First-principles data

At the ωB97M-V//r2SCAN+rVV10 level, HfCl4 adsorbed on amorphous Al2O3 with 7.2 F per nm² (coverage 0.90 per nm², reacted: split into HfCl3 (on F and O) and Cl (on Al), 1 Hf-Cl bond opened) (remark: not checked against measurements; one small patch, and a learned potential made the glass; the surface is metastable, as it has a lower form; other products may be lower) shows a reactive adsorption energy from the gas (negative if exothermic) of -1.95 eV.

At the transition-state theory with Eckart tunneling on ωB97M-V//ωB97X-D3(BJ) (ωB97X-V for some structures) level, the gas-phase reaction MoOCl4 + cyclo[CH2SiH2CH2SiH2] → MoO(CH2SiH2CH2SiH2Cl)Cl3 (second reactant: a molecular model of a carbosilane ring of two Si; surface modeled: a low-k organosilicate) (remark: not checked against measurements) shows a log10 of the rate constant in cm³ molecule⁻¹ s⁻¹ (100 °C, high-pressure limit) of -30.4, a log10 of the rate constant in cm³ molecule⁻¹ s⁻¹ (200 °C, high-pressure limit) of -27.1, a log10 of the rate constant in cm³ molecule⁻¹ s⁻¹ (300 °C, high-pressure limit) of -25.0 and a log10 of the rate constant in cm³ molecule⁻¹ s⁻¹ (400 °C, high-pressure limit) of -23.4.

According to rev-vdW-DF2//r2SCAN+rVV10, the reaction C5H13O2Si* + H2 → C5H14O2Si + H* at a full inhibitor layer of trimethoxy(propyl)silane (bound by Si(nPr)(OMe)3 + H* → SiC5H13O2* + CH4O; 2.5 per nm²) on amorphous HfO<sub>2</sub> with 6.7 OH/nm² (1.19 nm² cell) (remark: r2SCAN+rVV10 missed its lab check on layers' densities and losses; one patch of a glass that a learned potential made; the reference surface relaxed to a lower form) has a reaction energy (from the separated reactants to the adsorbed products) of 1.72 eV, a reaction energy (from the separated reactants to the separated products) of 2.06 eV and a desorption energy of the gaseous product of 0.34 eV.

At the LAK + defect scattering theory level, V on Al's site in RuAl [Pm-3m] (remark: not checked against measurements) shows a residual resistivity in the dilute limit of 3.85 μΩ cm per at.%.

According to harmonic transition-state theory on optB88-vdW//rev-vdW-DF2, the reaction SiH2Cl* → SiHCl* + H* on Si-terminated Mo3Si(110) (remark: the same calculation in rev-vdW-DF2 missed its lab check on barriers) has a log10 of the forward rate constant in s⁻¹ (200 °C) of 11.0, a log10 of the forward rate constant in s⁻¹ (300 °C) of 11.4, a log10 of the forward rate constant in s⁻¹ (400 °C) of 11.7 and a log10 of the backward rate constant in s⁻¹ (300 °C, per site at unit coverages) of 13.1.

According to r2SCAN meta-GGA, Tl-substituted SiGe (F-43m, 3.12% Tl occupancy on the Si site, 7.3×10²⁰ cm⁻³) (ordered alloy, periodic array of neutral dopants, at the undoped r2SCAN lattice, no spin-orbit coupling) (remark: not checked against measurements) has an energy of the conduction valley at L relative to the band edge (undoped host) of 0.421 eV and a change on doping in the energy of the conduction valley at L relative to the band edge of 0.011 eV.

According to r2SCAN-D4//ωB97X-D3(BJ), the gas-phase dissociative electron attachment e⁻ + HfEtCl2 → HfEtCl + Cl⁻ (remark: not checked against measurements; the spin-orbit correction may lower a closed shell slightly too much) has a thermochemical threshold energy at 0 K of 1.87 eV.

At the DFT (PBEsol) level, S randomly substituted for C in cubic TaC [#225] (12.0 per 100 lattice sites, or 24% of the C sites) shows a density of 13.5 g/cm³ and a volume change from the perfect crystal with as many sites (uncertain by 0.5 points or more) of 11.0 %.

At the PBEsol + SOC + Landauer transport level, the Σ41 (338)[1-10] symmetric tilt grain boundary in bcc W (remark: the same calculation in r2SCAN missed its lab check) shows a specific resistance of 1.41 fΩ m², a mean electron reflection probability of 52.9 % and a Landauer conductance per area of 0.3746 ×10¹⁵ S/m².

At the HSE06 hybrid DFT level, 12.5 cat% Al-doped polar orthorhombic HfO<sub>2</sub> (Pca21) with charge-compensating vacancies on 3.12% of the oxygen sites and dopants sequentially filling neighboring cation layers perpendicular to the c axis (stress-free, Hf28Al4O62 cell) shows a mean static permittivity (at fixed strain) of 21.8, a static permittivity along the long axis a (at fixed strain) of 18.2, a static permittivity along b (at fixed strain) of 23.5 and a static permittivity along the polar axis c (at fixed strain) of 23.7.

At the HSE06 on r2SCAN geometries level, interstitially incorporated Ni in amorphous Si<sub>3</sub>N<sub>4</sub> (charge 0, mean over cells) (remark: not checked against measurements; a learned potential made the glass; charge or spin leaves the guest in some cells; the guest binds to a flaw of the glass in some cells) shows a barrier to migrate 10 Å from its lowest site of 2.48 eV.

According to RPBE on rescaled r2SCAN geometries, a free-standing 1.21 nm thick (110) film of NiAl [Pm-3m] (6 atomic layers, with 8.6 H atoms/nm² adsorbed in an ordered layer on the top face) has a density of states at the Fermi level (per atom of the conductor) of 0.448 states/(eV atom).

According to r2SCAN meta-GGA, the metal atom (of those within 4 Å) whose 1s level changes most at interstitial H (charge +1) in non-crystalline Ga<sub>2</sub>O<sub>3</sub> (remark: such values missed their lab check; a learned potential made the glass; some sites include a lasting rearrangement of the glass) has a size of the quadrupole coupling C_Q of ⁷¹Ga (mean over 16 sites where that is Ga) of 16.7 MHz, a size of the quadrupole coupling C_Q of ⁷¹Ga (lowest of 16 sites where that is Ga) of 7.9 MHz, a size of the quadrupole coupling C_Q of ⁷¹Ga (highest of 16 sites where that is Ga) of 24.3 MHz, a scatter (1σ) of the size of the quadrupole coupling C_Q of ⁷¹Ga (over 16 sites where that is Ga) of 5.7 MHz, a size of the quadrupole coupling C_Q of ⁷¹Ga (mean over the 5 sites where it's bonded to 4 O) of 19.9 MHz and a size of the quadrupole coupling C_Q of ⁷¹Ga (mean over the 10 sites where it's bonded to 5 O) of 15.6 MHz.

According to PBEsol on rescaled r2SCAN geometries, N trapped at a vacancy of Si in Ni3Si [Pm-3m] (N next to 1 Si and 4 Ni, including the vacancy's formation, N taken from NH3 with release of H2, removed Si referred to the pure element) (remark: not checked against measurements) has a solution energy (without zero-point energy) of 5.95 eV and a solution energy (with zero-point energy from r2SCAN) of 5.54 eV.

At the DFT-LDA level, polar orthorhombic (Pca21) ZrO<sub>2</sub> with Sc on 3.12% of the cation sites and F on 1.56% of the anion sites (stress-free, one quasi-random Zr31ScO63F cell) shows a mean static permittivity (at fixed strain) of 24.1, a static permittivity along the long axis a (at fixed strain) of 21.0, a static permittivity along b (at fixed strain) of 26.2 and a static permittivity along the polar axis c (at fixed strain) of 25.3.

At the PBE0-D3(BJ)/SMD//B3LYP-D4 level, the aqueous cleavage of the Ta-N bond of TaO(OH)2-NHTaO(OH)2 (a cluster model of the oxidised surface of a nitride of Ta) by water (3 further explicit waters, in pure water, hydrolysis) (remark: this method missed its lab check; includes the metal's uptake of water; the metal may hold too few waters; forms with a further bridge, which can be much lower, were left out) shows a Gibbs energy of the reactant complex relative to the separated reactants (25 °C) of -93.0 kJ/mol, a Gibbs energy of the transition state relative to the separated reactants (Ta-N breaks, 25 °C) of -52.1 kJ/mol and a Gibbs energy of the product complex relative to the separated reactants (25 °C) of -117.5 kJ/mol.

At the r2SCAN+rVV10 level, a C atom (in C5H7O2; bonded to 3 H and C; C-C 1.49 Å) of reacted acetylacetone (enol) (split into C5H7O2 (on Al and N) and H (on N)) on AlN(10-10) (clean surface) (coverage 1.08 per nm²) (remark: other products may be lower) shows a shortest bond length C-H of 1.09 Å, a longest bond length C-H of 1.10 Å and a height above the adsorbate-free surface's top heavy atom of 3.3 Å.

At the r2SCAN meta-GGA level, an O atom (bonded to 2 In and 1 Zn; 3.14 Å from the defect) at an O vacancy holding one H (charge +1; as H on metal; the missing O was bonded to 2 In, 1 Ga and 1 Zn; nearest metals In at 2.0 Å, In at 2.2 Å, Ga at 2.3 Å, Zn at 2.9 Å and Ga at 3.3 Å) in amorphous In-Ga-Zn-O (In:Ga:Zn = 3:1:2) (remark: not checked against measurements; a learned potential made the glass; without the cell's charged background, about 0.2 eV higher per unit of positive charge; with the core hole its sign may differ) shows an initial-state O 1s binding-energy shift (relative to its element's mean in the defect-free film) of -0.59 eV and an initial-state O 1s binding-energy shift (relative to the same atom without the defect) of 0.05 eV.

At the PBEsol ΔSCF on r2SCAN+rVV10 geometries level, a surface Ru atom (bonded to 9 Ru, and to N of the adsorbate; level with the adsorbate-free surface's top heavy atom; one of 2 alike) beside intact adsorbed N2H4 on clean Ru(0001) surface (coverage 0.99 per nm²) shows a core-level Ru 3d5/2 binding energy (from the Fermi level, calibrated to one measured line) of 279.85 eV and a core-level Ru 3d5/2 binding-energy shift (relative to the substrate's own line) of -0.14 eV.

At the r2SCAN+rVV10 level, the etch step (*O)SiF3 + F2(g) → *OF + SiF4(g) (F2 breaking the last Si-O back bond; once the site has reacted with 2 HF) on alpha-cristobalite SiO<sub>2</sub> (101) surface bearing 4.9 F per square nanometre (1.63 nm² cell) shows a zero-point correction to the adsorption energy before reaction of 0.02 eV and a zero-point correction to the reaction energy (from the separated reactants to the separated products) of 0.01 eV.

At the ωB97M-V//ωB97X-D3(BJ) level, electron-attachment-induced OH loss from gas-phase WF<sub>5</sub>(OH) giving WF<sub>5</sub>⁻ (remark: not checked against measurements) shows a thermochemical threshold energy at 0 K of 1.65 eV.

At the HSE06 hybrid DFT level, an yttrium-on-zirconium substitution (Y<sub>Zr</sub>) in tetragonal ZrSiO<sub>4</sub> [#141] (in its lowest form at each charge) (remark: not checked against measurements) shows a relaxation volume (charge 0) of 9.5 Å³.

According to r2SCAN+rVV10, benzaldehyde adsorbed on Mo(110), with half a layer of O in threefold hollows (2×1) (coverage 0.89 per nm², intact) has a net Bader charge on the adsorbate of -0.68 e and a work function change on adsorption of -0.40 eV.

According to LAK + Landauer transport, the Σ21 (541)[-111] symmetric tilt grain boundary in CsCl-type RhAl (remark: the same calculation in r2SCAN missed its lab check on pure metals' clean boundaries) has a specific resistance of 3.99 fΩ m², a mean electron reflection probability of 61.8 % and a Landauer conductance per area of 0.1547 ×10¹⁵ S/m².

At the r2SCAN meta-GGA level, Cl segregant at the Ta-terminated Cu(111)/WC-type TaN(0001) coincidence interface (substituting for Cu 1.1 Å from the interface plane, one solute atom per 0.66 nm², matched at 4:3 surface cells, rotated by 30°, TaN strained by -0.6% and -0.6%) (remark: not checked against measurements; an idealized interface, with no sites tried inside the TaN) shows a segregation energy from a substitutional site in bulk Cu (negative if bound) of -0.24 eV.

At the PBEsol ΔSCF on r2SCAN+rVV10 geometries level, a C atom (bonded to 3 H and N; one of 10 alike) of intact adsorbed Ta(NMe2)5 on clean Ir(111) surface (coverage 0.98 per nm²) (remark: its lab check passed, but had no case like this; partly dissociated, with a bond stretched by over 18%; the hole is probably overscreened in this small cell; a charge-transfer final state, so the main line may lie higher) shows a core-level C 1s binding energy (from the Fermi level, calibrated to one measured line) of 285.62 eV.

At the ωB97X-D3(BJ) level, gaseous Ga(EtCp) (name: (ethylcyclopentadienyl)gallium) shows a Hirshfeld charge on the Ga atom of 0.14 e and a Hirshfeld charge on the ethylcyclopentadienyl ligand of -0.13 e.

At the r2SCAN+rVV10 level, a shorted capacitor of wurtzite AlN (0001) between Mo-ended MoN(0001) electrodes (8 cation planes thick, NiAs-type MoN strained to fit the film, abrupt single-domain model, planes counted from the interface that the polarization points away from) (remark: not checked against measurements) shows a density of states at the Fermi level in cation plane 7 of 0.0084 per eV per cation and a density of states at the Fermi level in cation plane 8 of 0.035 per eV per cation.

At the r2SCAN ΔSCF on HSE06 geometries level, an O atom (bonded to 2 Hf at 2.04 to 2.05 Å and 1 La at 2.29 Å; bonded to the added La; 2.0 Å into the monoclinic HfO2 from the interface) at an O vacancy with 2 La in place of 2 Hf beside it (charge -1; spin moment 1 μB; 0.9 Å into the monoclinic HfO2 from the interface) in a stack of monoclinic-phase (001) HfO<sub>2</sub> on top of a-SiO<sub>2</sub> (remark: atoms' shifts narrowly missed their lab check; one small model of the interface; the mean of any spin-split line; includes a wider rearrangement of the stack) shows a core-level O 1s binding-energy shift (relative to the same atom without the defect) of -0.46 eV.

At the DD-r2SCAN level, a palladium-on-gallium substitution (Pd<sub>Ga</sub>) in wurtzite GaN (net spin 2 μB at charge +1 and 3 μB at charge 0) (remark: such values missed their lab check) shows an emission width at 0 K (electron capture at charge +1) of 0.42 eV.

According to PBEsol + transition-state theory with r2SCAN vibrations, a platinum interstitial (Pt<sub>i</sub>) in trigonal Al<sub>3</sub>Pt<sub>2</sub> [#164] (remark: the same calculation in r2SCAN missed its lab check on diffusion in compounds) has a log10 of the defect's own diffusion coefficient in cm²/s at 300 °C (in the basal plane) of -20.6.

According to r2SCAN meta-GGA, an O atom (bonded to 2 In and 1 Ga; 3.22 Å from the defect) at an O vacancy holding one H (charge -1; as H on metal; the missing O was bonded to 1 In, 1 Ga and 2 Zn; nearest metals Zn at 1.9 Å, Zn at 1.9 Å, In at 2.5 Å, Ga at 2.9 Å and In at 3.4 Å) in amorphous In-Ga-Zn-O (In:Ga:Zn = 1:1:2) (remark: such values missed their lab check; a learned potential made the glass; it may ionize in a larger cell; metals trap two of the electrons, and in HSE06 such forms are almost never as stable as charge +1; includes a lasting rearrangement of the glass) has a quadrupole coupling C_Q of ¹⁷O of 4.91 MHz and a field-gradient asymmetry η of 0.43.